Calculated properties

aqueous conversion of [HfF(OH)4(H2O)2]⁻ (capped trigonal prismatic, singlet) to [HfF(OH)4(H2O)]⁻ (octahedral, singlet), stoichiometry completed with H₂O(l) by ωB97M-V/SMD//B3LYP-D4 with 12 explicit outer waters and a learned potential's vibrations (remark: not checked against measurements; unsure by about 10 kJ/mol) -> standard ΔG at 25 °C 4.0 kJ/mol
aqueous conversion of [Co(C3H4N2)(OH)(H2O)4]⁺ (octahedral, quartet, ligand bound by 1 ring N, protonated at ring N) to [Co(C3H4N2)(OH)(H2O)2]⁺ (tetrahedral, quartet, ligand bound by 1 ring N, protonated at ring N), balanced by liquid water; ligand, in any protonation state: imidazole by PBE0-D3(BJ)/SMD//B3LYP-D4 with no outer waters (remark: not checked against measurements) -> standard ΔG at 25 °C -10.3 kJ/mol